Cu2BiSbTe4 in P21/m was studied in PBE+D3(BJ), where its mean radius of the first coordination shell around the tellurium site equals 2.620 Å.
Within rev-vdW-DF2, SnPTe3 in C2/m is found to have a mean radius of the first coordination shell around the tellurium site of 2.494 Å.
Within PBE+D3(BJ), Ga4GeTe8 in C2/m is found to have a mean radius of the first coordination shell around the tellurium site of 2.814 Å.